DFT results

Compound  Symmetry  Method  Remark  Enthalpy of formation [eV atom⁻¹]
Cd2Ge2P3Cl3  C2/m  PBE+D3(BJ)  -  -0.30
MgHg3S2Se2  Amm2  DFT-LDA  -  -0.60
Fe2CoNi  P4/mmm  WC  doubtful: it includes the strain energy of another functional's geometry  0.04
BiGaSe₂Te  R3m  r2SCAN+rVV10  doubtful: it includes the strain energy of another functional's geometry  -0.36
RuWC2  P3m1  r2SCAN meta-GGA  -  0.53
NiPtSi₄  R-3m  DFT (PBEsol)  -  -0.46
AlN₂W  R-3m  DFT-LDA  doubtful: it includes the strain energy of another functional's geometry  -1.02
C₃GeSn₄  P-4m2  r2SCAN meta-GGA  -  0.71